Simulation summary

Q: What does DFT (r2SCAN) give for O substituting for N (site 4 of 7) in Sc4Al3N7 (Cm) (1 in 21) (remark: doubtful)?
A: The substitutional energy is -2.70 eV.